According to one-shot HSE06 on r²SCAN+rVV10 orbitals and geometries, a freestanding (100)-oriented Hf$_{0.5}$Zr$_{0.5}$O$_{2}$ thin film 4 cation layers thick, cut from the ferroelectric orthorhombic Pca2_1 phase (polar axis c, Hf and Zr in alternate planes, with 2 H2O taken up on each face per 26 Å² cell) (remark: not checked against measurements; sensitive to the arrangement of H) has a ΔIP vs. bare film (bulk VBM reference, mean of both surfaces) of -1.58 eV.